Computed values

monoclinic HfO2, defect pair of calcium at the hafnium position and tungsten at the hafnium position, charge -1, spin 1/2, about C1 symmetry, nucleus: O with 1 W at 1.94 Å and 2 Hf at 2.14 to 2.16 Å, 1.94 Å from the atom with the most spin; r2SCAN on HSE06 geometries; oxygen-17 quadrupole coupling constant (QCC) -2.49 MHz; spin density integrated over the atom's Voronoi cell 0.031 electrons
Zn4SeS3 (P-43m), tellurium at the sulfur position, atomically ordered alloy; r2SCAN; nearest-neighbour Te–Zn distance, charge state +1 2.59 Å; Te displacement from the ideal lattice site, charge state +1 0.03 Å
W (Im-3m), randomly distributed Ru_W substitutional defects, 3.0 defects per 100 lattice sites, static lattice, directionally averaged; LDA + Kubo-Greenwood on PBEsol geometries; residual resistivity ρ_0 10.0 μΩ cm; ρ_res/c (c = defect concentration) 3.3 μΩ cm per % of sites
amorphous indium-gallium oxide (1:1 In:Ga), In atom (with a share of the trapped electrons; neighbours O at 2.12, 2.20, 2.25, 2.40 and 2.59 Å; nearest metal In at 2.70 Å; 2.92 Å from the defect) at interstitial H (charge -1; as a hydroxyl; nearest metals Ga at 2.3 Å, Ga at 2.6 Å, In at 2.6 Å, In at 2.9 Å and Ga at 3.1 Å); HSE06 ΔSCF on r2SCAN geometries (remark: not checked against measurements; a learned potential made the glass; metals trap two of the electrons, and in HSE06 such forms are almost never as stable as charge +1; includes a lasting rearrangement of the glass; without the cell's charged background, about 0.2 eV higher per unit of positive charge); In 3d core-level binding energy shift relative to the In average in the defect-free film -0.07 eV
hydrogen in-diffusion at the stepped Rh(211) surface, H coverage 15.5 nm⁻² (11 atoms/cell), the most weakly held atom hopping from its lowest-energy site in the top 2.15 Å to its lowest-energy site 2.15–4.3 Å down, the rest remaining on the surface, no tunneling; rev-vdW-DF2 + harmonic transition-state theory (remark: not checked against measurements); log₁₀ rate constant (s⁻¹) at 200 °C 7.4; log₁₀ rate constant (s⁻¹) at 300 °C 8.3; log₁₀ rate constant (s⁻¹) at 400 °C 9.0
hydroxylated α-Al2O3(0001) with 15.3 bridging OH per nm², reaction O-H* + Si(NMe2)4 → O-Si(NMe2)3* + HNMe2 (first ligand exchange), simulation cell of area 1.37 nm²; r2SCAN+rVV10 (remark: not checked against measurements); reactant E_ad (negative for exothermic adsorption) -0.88 eV; energy of the separated products relative to the separated reactants -0.52 eV; reaction energy ΔE at the best site sampled, with reactants and products at infinite separation -0.60 eV; energy change on going from infinitely separated reactants to surface-bound products, before any desorb -1.02 eV; volatile by-product desorption energy 0.50 eV
reaction Al(iPr-amd)I* → AlI* + iPr-amd* on Al/Cu-terminated θ-CuAl2(101), iPr-amd: N,N'-diisopropylacetamidinate; rev-vdW-DF2 (remark: this method puts whole depositions too far uphill); energy of reaction with all species adsorbed separately 0.39 eV
gas-phase protolysis Pt(acac)2 + (CH3)3CNH2 → Pt((CH3)3CNH)(acac) + Hacac, Hacac: acetylacetone (enol), acac: acetylacetonate; PBE0-D3(BJ)//ωB97X-D3(BJ) (remark: the same calculation in ωB97M-V missed its lab check on activation energies; the saddle lies below the separated products); enthalpy of the singlet transition state relative to the separated reactants at 298 K 77.9 kJ/mol
HfC (Fm-3m), migration of the lithium interstitial; r2SCAN (remark: not checked against measurements); E_m (3D) 1.60 eV; transition-state solution energy of Li, highest saddle, vs. elemental bulk Li 5.17 eV
Si0.5Ge0.5(100)-(2×1) at 1 ML H coverage (one H on each dimer atom), band of the skeletal bend at N bonded to two C and Hf (mixed with the skeletal bend at Hf bonded to three N and Si; 3 modes per cell) at the reacting site after the step Si-H* + Hf(NEtMe)4 → Si-Hf(NEtMe)3* + HNEtMe, simulation cell of 1.2 nm²; r2SCAN+rVV10 (remark: one random arrangement of the alloy; the product may have lower forms); lowest harmonic frequency in the band 402 cm^-1; harmonic vibrational frequency of the band's highest mode 430 cm^-1
C (Fd-3m), B on C's site next to N on C's site, charge -1, spin 1/2, about Cs symmetry, nucleus: C with 4 C at 1.48 to 1.55 Å, 1.48 Å from the atom with the most spin, mean of 2 alike; r2SCAN on HSE06 geometries; spin density integrated over the atom's Voronoi cell -0.005 electrons
an intermediate of the gas-phase silylation Ir(acac)(CO)2 + Si2Cl6 → Ir(SiCl3)(CO)2 + SiCl3OC(CH3)(CHC(CH3)(O)), singlet, whose only reacting bonds are the old Ir-O and the new Ir-Si, off the path; acac: acetylacetonate; ωB97M-V//ωB97X-D3(BJ) (remark: not checked against measurements); enthalpy change from the free reactants at 298 K -132.4 kJ/mol